First-principles data

Task: estimate the HSE06 (partly with r²SCAN force constants) + T-matrix and Boltzmann transport result for Ga on In's site in bixbyite In2O3 (Ia-3) (S6-symmetric In site, neutral) (remark: the same calculation in r2SCAN missed its lab check).
Answer: lattice thermal conductivity at 300 K (1e17 defects/cm³) 12.8 W/(m K), lattice thermal conductivity at 300 K (1e18 defects/cm³) 12.8 W/(m K), lattice thermal conductivity at 300 K (1e19 defects/cm³) 12.7 W/(m K), lattice thermal conductivity at 300 K (1e20 defects/cm³) 12.4 W/(m K) and lattice thermal conductivity at 300 K (1e21 defects/cm³) 10.7 W/(m K)